SnB6O4N4 in P1 by r2SCAN meta-GGA → formation energy per atom -1.72 eV atom⁻¹
NaLi2B2O4F in Ibam by r2SCAN meta-GGA → formation energy per atom -2.59 eV atom⁻¹
Sr4Co3O9 in Imm2 by r2SCAN+U → formation energy per atom -2.16 eV atom⁻¹
Ti2VRh3As3 in Imm2 by r2SCAN meta-GGA → formation energy per atom -0.83 eV atom⁻¹
LiMn3P2 in P-4m2 by r2SCAN meta-GGA → formation energy per atom -0.58 eV atom⁻¹
ScNiGe in Pnma by r2SCAN meta-GGA → formation energy per atom -0.85 eV atom⁻¹
KMo3Te3F in P63/m by r2SCAN+rVV10 → formation energy per atom -0.81 eV atom⁻¹
CsLiIn in I-42m by r2SCAN meta-GGA → formation energy per atom -0.16 eV atom⁻¹
MgAgSb in P-1 by r2SCAN meta-GGA → formation energy per atom -0.20 eV atom⁻¹
triclinic CaGe2O5 by GGA-PBE → formation energy per atom -2.05 eV atom⁻¹
Cu3Au2O6 in C2 by r2SCAN meta-GGA → formation energy per atom -0.43 eV atom⁻¹
CaMoO4 in Cmcm by r2SCAN meta-GGA → formation energy per atom -2.69 eV atom⁻¹; vs expt.: CaMoO4 (I41/a): formation enthalpy -1541.4 kJ/mol (single crystal, 298 K)